First-principles data

Q: What does AM05 give for Ir substituting for Rh in RhAl3 in P42/mnm (1 in 8) (remark: doubtful: it includes the strain energy of another functional's geometry)?
A: The energy of substitution is 0.10 eV.

Task: estimate the r²SCAN result for Pd-site Lu (site 1 of 2) in TiAl3-type InPd3 (6.67% Lu).
Answer: a 4.147 Å, length of lattice vector c 7.635 Å, average nearest-neighbor distance at the 12-coordinate dopant site 2.874 Å and change in average atomic volume 2.697 %